- gaseous Si(NMe2)3(OMe)⁺, doublet, cation of: tris(dimethylamino)(methoxy)silane: ωB97X-D3(BJ) shortest Si-N distance (center to ligand) 1.674 Å, longest Si-N distance (center to ligand) 1.773 Å, Si-O distance 1.613 Å, smallest N-Si-N angle 97 degrees, largest N-Si-N angle 112 degrees, smallest N-Si-O angle 103 degrees